Simulation summary

| compound | case | functional | remark | E_mix (reference: CdPO3 and CdAsO3 sheets of the same type) [meV per atom] |
|---|---|---|---|---|
| AsCd2O6P | freestanding sheet | DFT-PBE | doubtful: the cell and its end members may not have kept one structure | -0.062 |